Computed values

(110)-oriented MgScPtAu surface (F-43m), 4.6 Å film / PBEsol / WF: 3.80 eV
(110)-oriented Ba2CaRuO6 surface (Fm-3m), 8.8 Å film / HISS (remark: not the ground state; doubtful: this k-mesh is coarse for a metal) / WF: 5.54 eV
(100)-oriented Mn5Ge surface (Cmmm), 3.7 Å film / optB86b-vdW+SOC (remark: doubtful) / WF: 4.84 eV
(11-20)-oriented LiRuO3 surface (R-3c), 7.6 Å film / r²SCAN / WF: 5.69 eV
Zr2Ni2Sb, (100)-oriented film, about 10 Å thick (on the ordered crystal's own axes), with Co for the outermost Ni / HSE06 / WF: 3.37 eV
YbPb3 (Pm-3m), (111) surface, 11.1 Å film / BLYP (remark: doubtful) / WF: 3.31 eV
(10-10)-oriented Mg2IrAl3 surface (P63/mmc), 13.6 Å film / r²SCAN / WF: 3.80 eV
Ag4In5, (100) film, about 10 Å thick, with Au for the outermost In / HSE06 (remark: doubtful: the cells may differ in a second way, such as a distortion that only some of them made, so their differences needn't come from the stated change) / WF: 4.25 eV
Zr6Ga2Al (P-62m), (10-10) surface, 19.5 Å film / r²SCAN+SOC / WF: 3.65 eV
(110)-oriented Ta8Sn surface (I4/mmm), 6.9 Å film / r²SCAN+SOC / WF: 4.86 eV
RhGaSe3, zinc atom occupying a gallium lattice site in a sheet, 1 in 4 / PBEsol (remark: doubtful) / WF: 5.49 eV
SrMgZn2Ge2, (11-20)-oriented film, about 9 Å thick (on the ordered crystal's own axes) / MS1 / WF: 3.21 eV
(100)-oriented Zr3SnN surface (Cmcm), 5.1 Å film / r²SCAN+rVV10 / WF: 3.54 eV
(100)-oriented cobalt monosilicide surface (Pnma), 7.9 Å film / r²SCAN / WF: 4.92 eV [experimental value: CoSi (P213): work function 4.87 eV (polycrystal)]
(100)-oriented Ni2CuIn surface (I-4m2), 3.7 Å film / LDA / WF: 4.60 eV
Ir3Rh3Pt (R-3), (0001) surface, 8.8 Å film / PBEsol / WF: 5.49 eV